First-principles data

amorphous InGaZnO4 with a low mass density of 5.53 g cm⁻³, O atom (bonded to 1 Ga and 2 Zn; 2.76 Å from the defect) at interstitial H (charge +1; as a hydroxyl; nearest metals Ga at 2.3 Å, Ga at 2.3 Å, Zn at 2.5 Å, In at 2.9 Å and In at 3.0 Å)
functional: LAK on r²SCAN geometries
remark: such values missed their lab check; a learned potential made the glass; includes a lasting rearrangement of the glass
C_Q (e²qQ/h) of ¹⁷O: 4.52 MHz